First-principles data

[rSCAN] GeCSi6 in #6 (remark: doubtful: it includes the strain energy of another functional's geometry): ΔE_mix vs. R3m GeSi3 and R3m CSi3 = 49.22 meV atom⁻¹